DFT results

Q: What does DFT-r2SCAN give for Cd₂Fe₃Si in R3̄m, #166 ((0001)-plane biaxial strain: +0.8%)?
A: The calculated band gap is 0.0 eV.

Q: What does DFT-PBEsol give for V₂Mn in I4/mmm, #139 ((110)-plane biaxial strain: -1.5%) (remark: without LO-TO splitting)?
A: The highest zone-center phonon is 371 cm⁻¹.

Task: estimate the DD-RSH-CAM result for K₂H₂Se in C2/c, #15.
Answer: calculated smallest direct gap 5.779 eV

Task: estimate the RPA@r2SCAN result for Sr₂PdPtH₈ in C2/m, #12.
Answer: formation energy -0.5 eV per atom

Q: What does DFT-r2SCAN give for ZrGeO₄ in Cmmm, #65 ((010)-plane biaxial strain: +0.8%)?
A: The energy relative to the unstrained cell is 2.636 meV/atom and the mean in-plane stress, positive in tension is 5.215 GPa.

Task: estimate the DFT (LDA) result for Hf₂ZrInC in P4/mmm, #123.
Answer: formation energy -0.6 eV per atom

Q: What does DFT-PBEsol give for Ca₃CuAg₂ in P4/mmm, #123?
A: The lowest optical phonon at the zone centre (negative if imaginary) is 60.95 cm⁻¹, the resistivity from phonons at 300 K (in the basal plane) is 11.99 μΩ cm, the resistivity from phonons at 300 K (along c) is 11.56 μΩ cm, the electron-phonon coupling constant λ is 0.364 and the electrons' mean free path at 300 K is 8.556 nm.

Task: estimate the DFT (LDA) result for GeSSe in I2₁2₁2₁, #24 (remark: doubtful: it relaxed to a cell whose proportions differ from the given one's by over 8%).
Answer: formation energy -0.3 eV per atom

Task: estimate the GAM result for TlHBr in Immm, #71 (remark: without LO-TO splitting).
Answer: highest zone-center phonon 4371 cm⁻¹

Q: What does HSE03 give for Zr₂AuGa in Cmmm, #65?
A: The lowest optical phonon at the zone centre (negative if imaginary) is 61.27 cm⁻¹.

Task: estimate the GW (G₀W₀@HSE06) result for trigonal Li₂ZrF₆.
Answer: calculated band gap 11.8 eV

Q: What does DFT-PBEsol give for Cu₂B₂Te₃S in C2, #5?
A: The formation energy is 0.0 eV per atom.

Q: What does DFT-r2SCAN give for La₂AgSn₃ in Cm, #8?
A: The density is 7.437 g/cm³, the mean distance to the nearest neighbour is 3.001 Å, the lattice constant a is 11.78 Å, the lattice constant b is 4.749 Å, the lattice constant c is 7.685 Å and the β of the conventional cell is 129.6 °.

Q: What does DFT-HSE06 give for BaAl₂O₄ in P6₃22, #182?
A: The lowest optical phonon at the zone centre (negative if imaginary) is 44.81 cm⁻¹.

Q: What does MACE-MPA-0 (machine-learned potential) give for Nb₂VMn₃ in P4/mmm, #123 ((110)-plane biaxial strain: +1%) (remark: without LO-TO splitting)?
A: The highest zone-center phonon is 271 cm⁻¹.

Q: What does DFT-r2SCAN give for NiCuIn₄ in P4/mmm, #123 (with the lattice vectors of NiAuIn₄)?
A: The density of states within about 0.2 eV of the Fermi level is 0.370 states/eV per atom.